Crystal	Symmetry	System	Theory	Remark	Calculated widest gap near the Fermi level [eV]	Calculated gap between filled and empty levels [eV]
B2PSb	R3m	-	r²SCAN	-	0.436	0.436
Mg1 Pb2 S4 Sn1	P1̄	substitutional Zn on the Mg site, 1 of 4 replaced	HSE	doubtful: the cells may differ in a second way, such as a distortion that only some of them made, so their differences needn't come from the stated change	1.704	1.704